Compound & Symmetry & Case & Theory & Remark & Result \\
\hline
tetragonal (P42/nmc) HfO2 with Ce on 6.25% of the cation sites & - & clamped to the polar phase's (111) plane at +1% biaxial strain, in its own lowest orientation, one quasi-random Hf30Ce2O64 cell & r²SCAN+rVV10 & the tetragonal cell is distorted, and is tetragonal only on average; the atoms moved further after the cell was relaxed, which leaves some stress & density 10.216 g/cm³; effective polar phonon frequency 204 cm-1 \\
organosilica glass (SiCOH) with equimolar CH3 and Si (model composition Si22C22O33H66) & - & reaction Si-O + HF → Si-F + H-O of one molecule with one Si-O bond, one site selected for low final-state energy, d(Si–O) = 1.63 Å, ∠Si–O–Si = 135°, attacked Si with 3 O and 1 C neighbors, leaving O with 2 Si & r²SCAN+rVV10 & not checked against measurements; the glass is a bond-switching model & energy of the molecule beside the bond before it reacts (relative to the free gas and the empty glass) -0.27 eV \\
the gas-phase dissociative electron attachment e⁻ + MePO3H2 → CH2P(O)(OH)2 + H⁻ & - & parent molecule: methylphosphonic acid & r²SCAN-D4//ωB97X-D3(BJ) & not checked against measurements & thermochemical threshold energy at 0 K 3.52 eV \\
MoSSe/MoSSe bilayer (AbA BcB, bottom layer Se-Mo-S, top layer S-Mo-Se, both read upward) & - & planes listed from the bottom, A/B/C for anions, vertical displacement field given as D/ε0, positive values point upward, coordinates frozen, lower vacuum potential subtracted from upper, not counting the external field's own drop & rev-vdW-DF2 & not checked against measurements & electrostatic potential step at -2 V/nm -2261.9 mV; electrostatic potential step at -1 V/nm -1168.5 mV; electrostatic potential step at -0.4 V/nm -513.0 mV; electrostatic potential step at 0 V/nm -75.6 mV; electrostatic potential step at 0.4 V/nm 361.7 mV; electrostatic potential step at 1 V/nm 1017.2 mV \\
InGaZnO4 & P2/m & Zn on Ga's site next to Zn on Ga's site, Ga and Zn ordered in rows, charge +1, spin 3/2, about Cs symmetry, nucleus: Zn with 5 O at 1.96 to 2.07 Å, part of the defect, 2.0 Å from the atom with the most spin & PBEsol on HSE06 geometries & a mean over unlike nuclei or directions; the isotropic part lacks core polarization & isotropic ⁶⁷Zn hyperfine coupling a -15.8 MHz; axial ⁶⁷Zn hyperfine coupling b (A∥ = a + 2b) 3.90 MHz \\
monoclinic HfO2 & P2_1/c, no. 14 & Hf_i, charge +1, spin 1/2, about C1 symmetry, nucleus: O with 4 Hf at 2.11 to 2.23 Å, 2.14 Å from the atom with the most spin & DD-PBE0 on HSE06 geometries & - & isotropic ¹⁷O hyperfine coupling a -0.08 MHz; axial ¹⁷O hyperfine coupling b (A∥ = a + 2b) -4.35 MHz; quadrupole coupling eQVzz/h of ¹⁷O 1.25 MHz; net spin on the atom (in its Voronoi cell) 0.052 electrons \\
amorphous In-Zn mixed oxide with a molar In-to-Zn ratio of 1:3 & - & Zn atom (bonded to 4 O at 1.96 to 2.17 Å), defect-free, melt-quenched sample 4 & HSE06 on r²SCAN geometries & such values missed their lab check; a learned potential made the glass & quadrupole coupling C_Q of ⁶⁷Zn 24.6 MHz \\
gas-phase dissociative electron attachment e⁻ + Hf(NMe2)3(OiPr) → Hf(NMe2)3 + OiPr⁻ & - & - & r²SCAN-D4//ωB97X-D3(BJ) & not checked against measurements & thermochemical threshold energy at 0 K 3.47 eV \\
OH-terminated α-cristobalite SiO2(101) bearing 4.9 single Si–OH groups per square nanometer & - & C atom (in C9H24HfN3O3; bonded to 3 H and N; one of 3 alike) of the adsorbed product of the step O-Hf(NEtMe)3* + O3 → O-Hf(NEtMe)2(NMeCHMe-OOOH)* (earlier: Hf(NEtMe)4 binds at O-H and loses NEtMe as HNEtMe), coverage 0.61 × 10¹⁴ cm⁻² & r²SCAN ΔSCF on r²SCAN+rVV10 geometries & not checked against measurements; the product may have lower forms & core-level C 1s binding-energy shift (relative to C bonded to 3 H and N in gaseous Hf(NEtMe)4) 0.06 eV; initial-state part of the C 1s shift (relative to C bonded to 3 H and N in gaseous Hf(NEtMe)4) 0.49 eV; final-state (screening) part of the C 1s shift (relative to C bonded to 3 H and N in gaseous Hf(NEtMe)4) -0.43 eV \\
Mo(110) (clean surface) & - & trichloro(propyl)silane adsorbed, cell footprint 1.12 nm² & RPBE//r²SCAN+rVV10 & not checked against measurements & molecular adsorption energy (negative if bound) 0.46 eV \\
aqueous cleavage of the Si-O bond of Si(OSi(OH)3)2F-OSi(OH)3 (a cluster model of SiO2) by HF with H3O⁺ & - & associative route in 1 M pre-associated etchant with 3 extra explicit solvent waters & ωB97M-V/SMD//B3LYP-D4 & this method missed its lab check; the change with temperature is unreliable & Gibbs energy barrier at 80 °C (largest rise from the reactants or any minimum reached first) 80.7 kJ/mol; log10 of the Eyring rate per bond in s⁻¹ (80 °C, 1 mol/L of preassociated etchant) 0.9 \\
gaseous BMeCl2 & - & name: dichloro(methyl)borane & r²SCAN-D4//ωB97X-D3(BJ) & this method's mean absolute error is over its lab check's limit & vertical ionization energy 11.03 eV \\
reaction Cu(acac)2* → Cu(acac)* + acac* on Al-terminated θ-CuAl2(001) precovered with 1.6 acac per nm² & - & 1.83 nm² cell, acac: acetylacetonate & rev-vdW-DF2 & this method missed its lab check on clean surfaces' barriers; the barrier may be far too high, as the path may not begin at the reactant's lowest pose; the saddle has no imaginary mode on a rigid slab; the surface itself rearranges; the clean surface's value is doubtful; it binds differently on the clean surface & energy of the transition state less that on the clean surface, both relative to the gas 0.87 eV \\
perovskite-type CaTiO3 & - & (111)-oriented film under -2% biaxial strain, space group P21/c & DFT-PBEsol & not checked against measurements & strain energy relative to the stress-free cell 40.7 meV per formula unit; mean in-plane stress (positive if tensile) -6.7 GPa \\
hydrogenated amorphous SiCN with 21 atomic percent hydrogen (simulated as Si46N32C26H28) & - & reaction Si-C + HF → Si-F + H-C of one molecule with one Si-C bond, at one 1.88 Å bond picked as typical, with the attacked Si bonded to 4 C, and the leaving C to 1 H and 3 Si at angles of 92°, 113° and 137° to the bond, with the molecule beside it, before it reacts & r²SCAN+rVV10 & the glass is a bond-switching model & Bader charge of the attacked Si 2.68 e; Bader charge of the leaving C -2.18 e; Bader charge of the molecule's F -0.79 e; Bader charge of the transferred H 0.72 e \\
the reaction CH3OH* → CH3* + OH* on W(110) & - & - & rev-vdW-DF2 & this method missed its lab check; a structure isn't fully relaxed & activation barrier from the adsorbed reactant 1.04 eV; energy of the transition state relative to the gas-phase reactant 0.14 eV \\
silicon (100)-(2×1) with a single chlorine on each dimer atom & - & etch step (*Ge)2(*GeCl)SiCl → the surface without it + SiCl2(g) (SiCl2 leaving, with its neighbour's Cl; Ge in place of three of the site's Si neighbours), simulation cell with a 1.18 nm² cross-section parallel to the surface & r²SCAN+rVV10 & for the first to leave a perfect terrace & zero-point correction to the reaction energy (to the separated products) -0.11 eV \\
LuCoC2 (lutetium cobalt carbide) & Amm2, no. 38 & r2SCAN-optimized geometry with lattice parameters a < b < c & DFT-HSE06 & - & product ρλ of resistivity and mean free path (constant mean free path, along a) 21.3 ×10⁻¹⁶ Ω m²; product ρλ of resistivity and mean free path (constant mean free path, along b) 39.0 ×10⁻¹⁶ Ω m²; product ρλ of resistivity and mean free path (constant mean free path, along c) 42.5 ×10⁻¹⁶ Ω m²; product ρλ of resistivity and mean free path (constant mean free path, from the conductivity's mean over directions) 31.2 ×10⁻¹⁶ Ω m² \\
oxidation of the Ge–Si bond in the SiGe cluster model Ge(SiH3)3-SiH3 by HO2⁻ in water & - & 3 extra explicit H2O, [etchant] = 1 M, multistep oxidation pathway & PBE0-D3(BJ)/SMD//B3LYP-D4 & this method missed its lab check; the change with temperature is unreliable; the vibrations don't confirm a saddle; a lower path may exist; ωB97M-V's barriers for Ge and SiGe are far above those from measured etch rates & log10 of the Eyring rate per bond in s⁻¹ (80 °C, 1 mol/L of etchant) 5.8 \\
gas-phase bond cleavage in BBr2⁻ yielding BBr + Br⁻ & - & - & ωB97M-V//ωB97X-D3(BJ) & not checked against measurements & dissociation energy at 0 K 1.08 eV \\
NH2⁻ formation via La atom loss upon electron attachment to gas-phase La(NH2) & - & - & B2GP-PLYP-D3(BJ)//ωB97X-D3(BJ) & not checked against measurements; spin-contaminated; an atom's spin-orbit lowering may be too small & thermochemical threshold energy at 0 K 3.45 eV \\
bare Ru(0001) & - & N atom (bonded to 2 C and Mo, and to Ru of the surface; one of 3 alike) of intact adsorbed Mo(NMe2)4, coverage 0.99 per nm² & r²SCAN ΔSCF on r²SCAN+rVV10 geometries & not checked against measurements & core-level N 1s binding-energy shift (relative to N bonded to 2 C and Mo in gaseous Mo(NMe2)4, after adding the adsorbate-free surface's work function) 0.95 eV; initial-state part of the N 1s shift (relative to N bonded to 2 C and Mo in gaseous Mo(NMe2)4, after adding the adsorbate-free surface's work function) 3.21 eV; final-state (screening) part of the N 1s shift (relative to N bonded to 2 C and Mo in gaseous Mo(NMe2)4, after adding the adsorbate-free surface's work function) -2.26 eV \\
gaseous NsBu2 & - & name: di-sec-butylaminyl radical & ωB97X-D3(BJ) & - & zero-point energy 6.817 eV \\
near-interface C dangling bond with three Si neighbours in SiO2 on the polar 4H-SiC surfaces & - & 0.8 Å into the 4H-SiC from interface 2, the C face, (000-1), of 4H-SiC against SiO2, total charge -1, reaction: C-H + H in a bond of the channel → bare C + H2 & r²SCAN + transition-state theory with a kT/h prefactor & one path at one site in one model; the bonds that change differ from those named; an end point may not be fully relaxed; a higher saddle may be missing; more than one step, with one saddle converged; the reactants have a lower arrangement; the same calculation in HSE06 missed its lab check & log10 of the zero-point-corrected forward rate per second (at 125 °C) 5.8; log10 of the zero-point-corrected forward rate per second (at 400 °C) 9.0 \\